At the r²SCAN level, Ti6PdAl3 (P21/m, #11) shows a density of states at the Fermi level of 0.62 per eV per atom. According to r²SCAN, Zr3CuGa3 (C2/m, #12) has a density of states at the Fermi level of 0.53 per eV per atom. According to r²SCAN, Ni12Pt2Si7 (P-6, #174) has a density of states at the Fermi level of 0.38 per eV per atom. According to r²SCAN, HfRh8Sb2 (Immm, #71) has a density of states at the Fermi level of 0.68 per eV per atom. At the r²SCAN level, LaYRhPt (Amm2, #38) shows a density of states at the Fermi level of 0.54 per eV per atom. At the r²SCAN level, ordered W0.75Mo0.25 (R-3m, #166) shows a density of states at the Fermi level of 0.42 per eV per atom. According to r²SCAN, HfCu4ZnAl2 (R-3m, #166) has a density of states at the Fermi level of 0.38 per eV per atom. At the r²SCAN level, LaYCuAg (P4mm, #99) shows a density of states at the Fermi level of 0.72 per eV per atom. According to r²SCAN, La7Sn3 (C2/m, #12) has a density of states at the Fermi level of 1.05 per eV per atom. According to r²SCAN, fluorite-type erbium dihydride has a density of states at the Fermi level of 0.20 per eV per atom. At the r²SCAN level, Zr4FePt (P4/mcc, #124) shows a density of states at the Fermi level of 1.27 per eV per atom. At the r2SCAN+rVV10 level, In8SnBi6 (R-3) shows a density of states at the Fermi level of 0.43 per eV per atom. At the r2SCAN+rVV10 level, SnVSe4 (C2/m) shows a density of states at the Fermi level of 0.57 per eV per atom. At the r²SCAN level, Ti6AlSn (P-6m2, #187) shows a density of states at the Fermi level of 0.67 per eV per atom. According to r²SCAN, SrAg12 (I4/mmm, #139) has a density of states at the Fermi level of 0.30 per eV per atom. At the r²SCAN level, CaLaIr2Al (Imm2, #44) shows a density of states at the Fermi level of 0.54 per eV per atom. According to r²SCAN, HfZr5Al3 (P63/mcm, #193) has a density of states at the Fermi level of 0.80 per eV per atom. According to r2SCAN+rVV10, Y8GeTe3S3 (R-3m, #166) has a density of states at the Fermi level of 0.40 per eV per atom. At the r²SCAN level, SrIrPtGa2 (P4/nmm, #129) shows a density of states at the Fermi level of 0.50 per eV per atom. According to r²SCAN, ZrPd4Zn2Ga (P4/mmm, #123) has a density of states at the Fermi level of 0.45 per eV per atom. According to r²SCAN, ordered Mg2.75Zn2.25Cu (Cmmm, #65) has a density of states at the Fermi level of 0.29 per eV per atom. According to r²SCAN, Ti8Ir2Ga (C2/m, #12) has a density of states at the Fermi level of 0.65 per eV per atom. According to r²SCAN, Mg3RuGa2 (Immm, #71) has a density of states at the Fermi level of 0.35 per eV per atom. According to r²SCAN, HoH2 (Fm-3m) has a density of states at the Fermi level of 0.20 per eV per atom.